DFT results

We ran PBEsol on neutral Ru on the Ir site in MgRuIrGe (space group F4̄3m, cubic) (32 atoms/cell) and found that its density of electronic states g(E) within roughly 0.4 eV on either side of the Fermi level is 0.540 states/eV per atom.

We ran PBEsol on CaNi₂Ga₂ (space group I4/mmm, tetragonal) and found that its density of electronic states g(E) within roughly 0.4 eV on either side of the Fermi level is 0.600 states/eV per atom.

When the neutral Ir vacancy (site 1 of 3) in Sr₂Ir₄AlGe₃ (space group P4̄m2, tetragonal) (30 atoms/cell) is calculated with TM, the density of electronic states g(E) within roughly 0.4 eV on either side of the Fermi level is 0.489 states/eV per atom.

When Fe replacing Ir in D019 WIr₃ (1 of 18 replaced) is calculated with optB86b-vdW, the density of electronic states g(E) within roughly 0.4 eV on either side of the Fermi level is 0.583 states/eV per atom, the degree of spin polarisation around E_F is 3.20 %, the total spin moment per cell is 0.742 μB and the largest single-site spin moment (m_max) is 0.988 μB.

When Sn replacing Al in Sr₃NiAl₃Ge₂ (space group P6̄2m, hexagonal) (16.7% Sn-doped) is calculated with LDA, the density of electronic states g(E) within roughly 0.4 eV on either side of the Fermi level is 0.413 states/eV per atom.

When Au replacing Pd (5-fold site) in LaPd₂Al₄Si (space group P4/nmm, tetragonal) (1 of 8 replaced) is calculated with r2SCAN, the density of electronic states g(E) within roughly 0.4 eV on either side of the Fermi level is 0.323 states/eV per atom.

We ran LDA on Nb5Si3 (space group Fmmm) and found that its density of electronic states g(E) within roughly 0.4 eV on either side of the Fermi level is 0.434 states/eV per atom.

We ran r2SCAN+D3(BJ)-ATM+SOC on a neutral P-on-Rh antisite in LaRhPF (space group P4/nmm) (32-atom cell) and found that its density of electronic states g(E) within roughly 0.4 eV on either side of the Fermi level is 0.385 states/eV per atom.

When Pt replacing Pd (12-fold site) in Pd₈AuSn₆ (space group R3̄, rhombohedral) (1 of 16 replaced) is calculated with MS1, the density of electronic states g(E) within roughly 0.4 eV on either side of the Fermi level is 0.382 states/eV per atom.

We ran mBEEF on In2CuMnS4 (space group I-42m) and found that its density of electronic states g(E) within roughly 0.4 eV on either side of the Fermi level is 0.339 states/eV per atom, its degree of spin polarisation around E_F is -44.77 % and its largest single-site spin moment (m_max) is 4.273 μB.

We ran HSE12 on Ir₃PtNi₄Si₈ (space group Pm, monoclinic) and found that its density of electronic states g(E) within roughly 0.4 eV on either side of the Fermi level is 0.158 states/eV per atom.

We ran HSE06 on Al replacing Ga in Mg₂RuGa₃ (space group R3̄m, rhombohedral) (1 of 12 replaced) and found that its density of electronic states g(E) within roughly 0.4 eV on either side of the Fermi level is 0.320 states/eV per atom.